Computed values

Task: estimate the RPBE-D3//r2SCAN+rVV10 result for SiMe4 adsorbed on Si(100)-(2×1), with one NH2 and one H on each dimer, and every NH2 on the same side of the row (coverage 0.85 per nm², intact) (remark: not checked against measurements).
Answer: adsorption energy, negative when adsorption is favourable -0.40 eV

Q: What does optB88-vdW//rev-vdW-DF2 give for RuCl2(CO)3 on Ru(0001) with 23.9 preadsorbed B atoms per nm² (surface cell area 1.59 nm²) (remark: the same calculation in rev-vdW-DF2 missed its lab check on clean surfaces; an adsorbed state may be short-lived; the search may have missed a lower arrangement of the layer)?
A: The surface binding energy of the adsorbate, E_b (negative if bound) is -2.81 eV.

Task: estimate the r2SCAN+rVV10//rev-vdW-DF2 result for CH3C(CH2)CH3 adsorbed on Al-terminated NiAl(100) (remark: the same calculation in rev-vdW-DF2 missed its lab check).
Answer: surface binding energy of the adsorbate, E_b (negative if bound) -1.68 eV and E_f (vs. CH4(g), H2(g)) 2.02 eV

Q: What does rev-vdW-DF2 give for O2 adsorbed on a bare ZrN(100) slab (molecular adsorption, coverage 0.73 nm⁻²) (remark: the same calculation in r2SCAN+rVV10 missed its lab check)?
A: The adsorption energy, negative when adsorption is favourable is -3.84 eV.

Q: What does r2SCAN+rVV10 give for MgCp2 on bare Pt(111) (molecular adsorption, coverage 0.94 nm⁻²) (remark: this method missed its lab check; partly dissociated, with a bond stretched by over 18%)?
A: The adsorption energy, negative when adsorption is favourable is -3.22 eV.

Task: estimate the rev-vdW-DF2//r2SCAN+rVV10 result for ZrCl4 adsorbed on AlN(10-10), with one F on each top Al and one H on each top N (coverage 1.08 per nm², intact) (remark: not checked against measurements).
Answer: adsorption energy, negative when adsorption is favourable -1.10 eV

Task: estimate the optB88-vdW//rev-vdW-DF2 result for the AlI3/CoAl(110) adsorption system (Al/Co-terminated, precovered with 17.6 Co atoms nm⁻²) (surface cell area 0.91 nm²) (remark: the same calculation in rev-vdW-DF2 missed its lab check on clean surfaces; a pose with a barely broken bond is lower; close to its periodic image, so may depend on the cell's size; an adsorbate has partly split; an adsorbed state may be short-lived; it may split as it lands; a ligand has nearly left the adsorbed molecule).
Answer: surface binding energy of the adsorbate, E_b (negative if bound) -3.93 eV

Q: What does rev-vdW-DF2 give for HI(ads) on Si-terminated t-MoSi2(112) (I precoverage = 5.6 nm⁻²) (surface cell area 1.24 nm²) (remark: this method missed its lab check on clean surfaces; the surface itself rearranges; the search may have missed a lower arrangement of the layer)?
A: The surface binding energy of the adsorbate, E_b (negative if bound) is -0.23 eV.